First-principles data

gas-phase dissociative electron attachment e⁻ + SiMe2(NC4H8) → SiMe2 + NC4H8⁻, ligand: pyrrolidino by ωB97M-V//ωB97X-D3(BJ) (remark: not checked against measurements) → thermodynamic threshold energy at 0 K 2.25 eV
ion-pair production in the gas phase (e + AlCl(NCO) → AlCl⁺ + NCO⁻ + e) by CCSD(T)//ωB97X-D3(BJ) (remark: not checked against measurements) → thermodynamic threshold energy at 0 K 8.80 eV
gas-phase dissociative electron attachment e⁻ + ZrCpF → ZrF⁻ + Cp by B2GP-PLYP-D3(BJ)//ωB97X-D3(BJ) (remark: not checked against measurements; spin-contaminated) → thermodynamic threshold energy at 0 K 4.12 eV
the gas-phase dissociative electron attachment e⁻ + AlCl2(OH) → AlCl2 + OH⁻ by ωB97M-V//ωB97X-D3(BJ) (remark: not checked against measurements) → thermodynamic threshold energy at 0 K 3.75 eV
gas-phase dissociative electron attachment e⁻ + HfCl4(NHMe2) → HfCl4⁻ + HNMe2 by ωB97M-V//ωB97X-D3(BJ) (remark: not checked against measurements) → thermodynamic threshold energy at 0 K -0.02 eV
gas-phase dissociative ionization e⁻ + ZnMe2(NH3) → ZnMe2 + NH3⁺ + 2 e⁻ by PBE0-D3(BJ)//ωB97X-D3(BJ) (remark: not checked against measurements) → thermodynamic threshold energy at 0 K 10.28 eV
Cl⁻ + Ir(PF3)⁺ ion-pair channel of gas-phase IrCl(PF3) under electron impact by B2GP-PLYP-D3(BJ)//ωB97X-D3(BJ) (remark: not checked against measurements) → thermodynamic threshold energy at 0 K 8.15 eV
gas-phase dissociative electron attachment e⁻ + α-terpinene → C9H13 (SMILES C[CH]C1=CC=C(C)CC1) + CH3⁻, parent molecule: 1-isopropyl-4-methyl-1,3-cyclohexadiene by B2GP-PLYP-D3(BJ)//ωB97X-D3(BJ) (remark: not checked against measurements; spin-contaminated) → thermodynamic threshold energy at 0 K 2.88 eV